Calculations on orthorhombic Co4 Fe4 Ni1 Pt1 (space group No. 38) (at 15 GPa) with LDA yield a magnetic moment of 1.33 μB/atom. Calculations on CoNiAgCu (space group Pmm2) (+1% uniaxial strain along [001]) with GGA-PBEsol yield a magnetic moment of 0.49 μB/atom. Calculations on Cu2CoI4 (space group Fmm2) with LDA+U yield a magnetic moment of 0.00 μB/atom. Calculations on tetragonal Au2 Ge2 Np1 (space group No. 139) with LDA (remark: not the ground state) yield a magnetic moment of 0.81 μB/atom. With HSE06+D3(BJ), we obtain for trigonal S8 Sn2 Ti1 V1 (space group No. 164) (-1.2% biaxial strain in the (0001) plane) a magnetic moment of 0.08 μB/atom. Calculations on hexagonal Cs1 S2 Tm1 (space group No. 194) with PBEsol+SOC yield a magnetic moment of 0.44 μB/atom. Calculations on orthorhombic P1 Se1 V1 (space group No. 71) (+2.25% biaxial strain in the (001) plane) with TM yield a magnetic moment of 0.24 μB/atom. Calculations on tetragonal Cd1 Ni3 (space group No. 139) (on the lattice of Ni3Ga) with SCAN yield a magnetic moment of 0.33 μB/atom. Calculations on tetragonal Co2 Fe1 Ni1 (space group No. 119) with TM yield a magnetic moment of 1.62 μB/atom. With SOGGA, we obtain for hexagonal Cu2 Ni5 Ru1 (space group No. 187) (at 2.5 GPa) a magnetic moment of 0.36 μB/atom. With OFR2, we obtain for orthorhombic Al2 Cr1 Ni3 (space group No. 65) (spins up-up-down) a magnetic moment of 0.22 μB/atom. Calculations on cubic PbVO3 (space group No. 221) with r²SCAN yield a magnetic moment of 0.20 μB/atom. Calculations on trigonal sodium thiochromite (space group No. 164) (on the lattice of NaCrSe2) with HISS yield a magnetic moment of 0.75 μB/atom. Calculations on monoclinic Ni1 O4 V1 (space group No. 12) (+3% uniaxial strain along [010], other dimensions held) with r²SCAN+rVV10 yield a magnetic moment of 0.17 μB/atom. With HSEsol, we obtain for BaRhSO6 (space group P312) (+2.25% shear strain between [0001] and [11-20]) a magnetic moment of 0.11 μB/atom. Calculations on Th3P4-type U3Sb4 with MS1 yield a magnetic moment of 0.86 μB/atom. Experimentally, U3Sb4 (I-43d) has a saturation moment per atom of 0.686 μB (Th3P4 type). Calculations on rhombohedral Al4 Co1 Cu2 (space group No. 166) with HISS yield a magnetic moment of 0.27 μB/atom. With r²SCAN, we obtain for tetragonal ordered Zr0.5Ti0.5Co (space group No. 123) (P4/mmm order with 67% unlike pairs) a magnetic moment of 0.48 μB/atom. Calculations on orthorhombic Li1 Ni2 Pd2 Pt4 (space group No. 44) with r²SCAN yield a magnetic moment of 0.34 μB/atom. Calculations on orthorhombic Co4 Fe1 Pd2 Pt3 (space group No. 25) (at 15 GPa) with GGA-PBEsol yield a magnetic moment of 1.18 μB/atom. With WC, we obtain for L12 PtNi3 (space group No. 221) (+3.6% shear strain between [110] and [001]) a magnetic moment of 0.56 μB/atom. Experiment gives unstrained PtNi3 (Cu3Au type (L1_2), ordered, Pm-3m) a saturation moment per atom of 0.38 μB (annealed, ordered; extrapolated to 0 K). Calculations on orthorhombic F8 In1 Li2 Ni1 (space group No. 65) with HSE12 yield a magnetic moment of 0.08 μB/atom. Calculations on tetragonal Ag2 Ge2 U1 (space group No. 139) with HSE06 yield a magnetic moment of 0.59 μB/atom. With GGA-PBE, we obtain for V2WFe3Co6 (space group R3m) a magnetic moment of 0.61 μB/atom. Calculations on orthorhombic Cd1 Mn1 S1 Se1 (space group No. 25) (spins alternating (010) planes) with revPBE0 yield a magnetic moment of 0.00 μB/atom. Calculations on rutile VO2 (space group P42/mnm) with WC yield a magnetic moment of 0.33 μB/atom. With r²SCAN, we obtain for VTl2F4 (space group I4/mmm) a magnetic moment of 0.43 μB/atom. With GGA-PBEsol, we obtain for Sr2FeIr4Ge3 (space group P-4m2) (+1.5% uniaxial strain along [110], other dimensions held) a magnetic moment of 0.31 μB/atom. With r²SCAN, we obtain for rhombohedral Fe17 La2 (space group No. 166) (-1% biaxial strain in the (0001) plane) a magnetic moment of 2.19 μB/atom. Calculations on orthorhombic Ba4 Co1 Pd1 Sr6 (space group No. 47) with GGA-PBEsol yield a magnetic moment of 0.05 μB/atom. Calculations on tetragonal Co2 Ga1 Hf2 Pt2 Zn1 (space group No. 115) (at 6 GPa) with GGA-PBEsol yield a magnetic moment of 0.00 μB/atom. Calculations on cubic neptunium monosulfide (space group No. 225) (+2.4% biaxial strain in the (001) plane, other dimensions held) with LDA yield a magnetic moment of 1.90 μB/atom.